formula	system	functional	remark	ΔEB(O 1s, initial state) with respect to the pristine-film O average [eV]	initial-state O 1s core-level binding energy shift relative to the same atom in the defect-free structure [eV]
amorphous InGaZnO4 (a-InGaZnO4)	O atom (neighbours In at 2.12 Å (which has 4 O), Ga at 2.12 Å (6 O), In at 2.13 Å (6 O), In at 2.42 Å (6 O); 2.21 Å from the defect) at an O vacancy (charge +2; the missing O was bonded to 3 In and 1 Ga; nearest metals In at 2.1 Å, Ga at 2.3 Å, In at 2.5 Å, In at 3.0 Å and Ga at 3.3 Å)	r2SCAN meta-GGA	not checked against measurements; a learned potential made the glass; includes a lasting rearrangement of the glass; without the cell's charged background, about 0.2 eV higher per unit of positive charge; with the core hole its sign may differ	0.34	0.91
amorphous phase of In-Ga-Zn-O with 2:1:2 cation stoichiometry	O atom (bonded to 2 In and 2 Zn; 3.56 Å from the defect) at interstitial H (charge -1; as a hydroxyl; nearest metals In at 2.6 Å, In at 2.6 Å, Zn at 2.7 Å, Zn at 2.8 Å and Zn at 3.0 Å)	r2SCAN meta-GGA	not checked against measurements; a learned potential made the glass; it may ionize in a larger cell; metals trap two of the electrons, and in HSE06 such forms are almost never as stable as charge +1; includes a lasting rearrangement of the glass; without the cell's charged background, about 0.2 eV higher per unit of positive charge; with the core hole its sign may differ	0.14	0.34
amorphous phase of In-Ga-Zn-O with 3:1:2 cation stoichiometry	O atom (neighbours Zn at 1.88 Å (which has 4 O), Zn at 2.14 Å (4 O), In at 2.16 Å (6 O), In at 2.23 Å (5 O); 2.4 Å from the defect) at interstitial H (charge -1; as H on metal; nearest metals Zn at 1.8 Å, In at 1.9 Å, In at 2.8 Å, Zn at 3.1 Å and Ga at 3.3 Å)	r2SCAN meta-GGA	not checked against measurements; a learned potential made the glass; usually not the lowest form at this charge; without the cell's charged background, about 0.2 eV higher per unit of positive charge; with the core hole its sign may differ	-0.16	-0.68
amorphous In-Ga oxide (In:Ga = 3:1)	O atom (bonded to 2 In and 1 Ga; 2.67 Å from the defect) at an O vacancy holding one H (charge -1; as H on metal; the missing O was bonded to 2 In and 2 Ga; nearest metals Ga at 2.0 Å, In at 2.2 Å, In at 2.4 Å, Ga at 2.5 Å and Ga at 3.3 Å)	r2SCAN meta-GGA	not checked against measurements; a learned potential made the glass; it may ionize in a larger cell; metals trap two of the electrons, and in HSE06 such forms are almost never as stable as charge +1; includes a lasting rearrangement of the glass; without the cell's charged background, about 0.2 eV higher per unit of positive charge; with the core hole its sign may differ	0.14	0.31
amorphous phase of In-Ga-Zn-O with 3:1:1 cation stoichiometry	O atom (bonded to 2 In and 1 Zn; 2.76 Å from the defect) at an O vacancy (charge 0; the missing O was bonded to 2 In and 2 Zn; nearest metals In at 1.8 Å, Zn at 2.0 Å, Zn at 2.1 Å, In at 2.4 Å and Zn at 3.2 Å)	r2SCAN meta-GGA	not checked against measurements; a learned potential made the glass; with the core hole its sign may differ	-0.40	0.14
a-InGaO (In:Ga = 2:1)	O atom (bonded to 2 In and 2 Ga; 3.17 Å from the defect) at an O vacancy holding two H (charge +2; as one H on metal and a hydroxyl; the missing O was bonded to 4 In; nearest metals In at 2.1 Å, In at 2.2 Å, In at 2.3 Å, In at 2.6 Å and In at 3.6 Å)	r2SCAN meta-GGA	not checked against measurements; a learned potential made the glass; without the cell's charged background, about 0.2 eV higher per unit of positive charge; with the core hole its sign may differ	0.21	0.33
amorphous In-Ga-Zn oxide (In:Ga:Zn = 1:1:2)	O atom (neighbours Ga at 1.91 Å (which has 5 O), Zn at 2.08 Å (4 O), Zn at 2.09 Å (4 O), In at 2.21 Å (6 O); 2.25 Å from the defect) at an O vacancy (charge +2; the missing O was bonded to 1 In, 1 Ga and 2 Zn; nearest metals Zn at 1.7 Å, In at 2.3 Å, Ga at 2.5 Å, Zn at 3.1 Å and Zn at 3.3 Å)	r2SCAN meta-GGA	not checked against measurements; a learned potential made the glass; includes a lasting rearrangement of the glass; without the cell's charged background, about 0.2 eV higher per unit of positive charge; with the core hole its sign may differ	0.35	0.92
amorphous phase of In-Ga-Zn-O with 4:2:3 cation stoichiometry	O atom (bonded to 2 In and 1 Ga; 3.73 Å from the defect) at an O vacancy holding one H (charge -1; as H on metal; the missing O was bonded to 3 In; nearest metals In at 1.4 Å, In at 2.1 Å, In at 2.3 Å, Zn at 2.9 Å and Zn at 3.3 Å)	r2SCAN meta-GGA	not checked against measurements; a learned potential made the glass; it may ionize in a larger cell; metals trap two of the electrons, and in HSE06 such forms are almost never as stable as charge +1; without the cell's charged background, about 0.2 eV higher per unit of positive charge; with the core hole its sign may differ	-0.36	-0.34
amorphous In-Ga-Zn oxide (In:Ga:Zn = 1:3:6)	O atom (bonded to 1 Ga and 2 Zn; 2.83 Å from the defect) at an O vacancy holding one H (charge +1; as H on metal; the missing O was bonded to 2 Ga and 2 Zn; nearest metals Ga at 1.8 Å, Ga at 2.3 Å, Zn at 2.3 Å, Zn at 2.5 Å and Zn at 3.2 Å)	r2SCAN meta-GGA	not checked against measurements; a learned potential made the glass; without the cell's charged background, about 0.2 eV higher per unit of positive charge; with the core hole its sign may differ	-0.54	-0.24
amorphous In-Ga-Zn oxide (In:Ga:Zn = 10:1:1)	O atom (bonded to 3 In; 3.29 Å from the defect) at an O vacancy (charge +2; the missing O was bonded to 4 In; nearest metals In at 2.1 Å, In at 2.3 Å, In at 2.7 Å, In at 2.9 Å and In at 3.2 Å)	r2SCAN meta-GGA	not checked against measurements; a learned potential made the glass; without the cell's charged background, about 0.2 eV higher per unit of positive charge; with the core hole its sign may differ	-0.15	-0.05